Simulation summary

[AM05] CV2 in P-3m1, uniaxial [0001] strain of +3% (remark: doubtful): Fermi velocity averaged over the Fermi surface = 2.014 10⁵ m/s
[HSE06] PdNiSi4 in R-3m: lowest zone-center optical phonon frequency (negative if imaginary) = 64.36 cm-1
[r2SCAN+D3(BJ)] GeBiTe2Se in C2, +1% biaxial strain in the (001) plane: V/N = 32.7 A^3/atom
[r2SCAN] NbMo3CN3 in P3m1: formation energy per atom = -0.63 eV/atom
[HSE06] NbIrCuAl in F-43m: computed minimum vertical band gap = 1.597 eV
[HSE03] GaBP2 in R3m, uniaxial [1-100] strain of -1.5%: computed minimum vertical band gap = 1.869 eV
[HSE06+D3(BJ)] Ba2AsPS6 in R3, in the Ca2AsPS6 lattice: lowest zone-center optical phonon frequency (negative if imaginary) = -81.39 cm-1
[HSE06] BeAg2GeS4 in I-4, under +1.12% shear between [110] and [001]: computed band gap Eg = 2.70 eV
[r2SCAN+SOC] L10 AuCu in P4/mmm, uniaxial [100] strain of -2%: electronic density of states near the Fermi level (within about 0.2 eV) = 0.255 states/eV per atom, Fermi velocity averaged over the Fermi surface = 10.81 10⁵ m/s, uniaxial normal stress (compression negative) = -3.442 GPa
[PET-OMat-S (machine-learned potential)] Y2CoZnC in P4/mmm (remark: without LO-TO splitting): highest phonon wavenumber at q = 0 (without LO–TO splitting) = 788 cm-1
[r2SCAN] B19 TiAu, (100) biaxial strain, ε = -3%: d_max from Ti to its first coordination shell = 2.915 angstrom, out-of-plane strain ε⊥ for the (100) orientation = 2.052 %
[MACE-MPA-0 (machine-learned potential)] Hf3SnO8 in P2: V/N = 12.4 A^3/atom